DFT results

* NiIrAu (P4/nmm): r²SCAN DOS at the Fermi level 0.77 per eV per atom